formula; system; functional; remark; result
diamond (C); molybdenum substitutional (Mo_C), charge 0, spin 1, about Td symmetry, nucleus: C with 3 C at 1.50 Å and 1 Mo at 1.86 Å, 1.86 Å from the atom with the most spin, mean of 4 alike; HSE06; -; "isotropic ¹³C hyperfine coupling a -14.0 MHz; axial ¹³C hyperfine coupling b (A∥ = a + 2b) 0.12 MHz; net spin on the atom (in its Voronoi cell) 0.031 electrons; net s spin on the atom (in its PAW sphere) -0.004 electrons; net p spin on the atom (in its PAW sphere) -0.026 electrons"
4H-SiC; palladium substituting for silicon (Pd_Si), 4H polytype, charge 0, spin 1, on the hexagonal site of Si, about Cs symmetry, nucleus: C with 4 Si at 1.88 to 1.89 Å, 4.75 Å from the atom with the most spin, mean of 6 alike; PBEsol on HSE06 geometries; the ground state is unsure; "isotropic ¹³C hyperfine coupling a 5.50 MHz; axial ¹³C hyperfine coupling b (A∥ = a + 2b) 1.08 MHz; net spin on the atom (in its Voronoi cell) 0.020 electrons"